Simulation summary

* rock-salt MgO, Ti_Mg–Va_Mg center, charge -1, spin 1/2, about Cs symmetry: HSE06 N↑ − N↓ summed over all Mg atoms 0.01 electrons, N↑ − N↓ summed over all O atoms 0.10 electrons, N↑ − N↓ summed over all Ti atoms 0.89 electrons